Simulation summary

Formula	Symmetry	System	Theory	Remark	Oxygen-17 hyperfine interaction tensor eigenvalue closest to zero [MHz]	¹⁷O principal hyperfine coupling constant (middle by magnitude) [MHz]	Largest-magnitude principal value of the ¹⁷O hyperfine tensor [MHz]	Core-polarization contribution to the ¹⁷O isotropic hyperfine coupling constant [MHz]
monoclinic hafnium(IV) oxide	-	$\mathrm{W_{Hf}}$–$\mathrm{C_{O}}$, charge +1, spin 1/2, on the O site with 4 Hf at a mean 2.20 Å, about C1 symmetry, nucleus: O with 3 Hf at 2.15 to 2.27 Å, 1 W at 2.20 Å, 1 C at 2.44 Å and 1 O at 2.44 Å, 2.44 Å from the atom with the most spin	HSE	this charge is never the stable one	-27.9	-28.7	-75.4	12.5
monoclinic zirconium(IV) oxide	P2$_1$/c, #14	$\mathrm{Hf_{Zr}}$–$\mathrm{Al_{Zr}}$, charge 0, spin 1/2, about C1 symmetry, nucleus: O with 3 Zr at 2.05 to 2.20 Å, 2.76 Å from the atom with the most spin	HSE	a lower, rearranged state exists	-1.52	-1.84	-21.8	5.52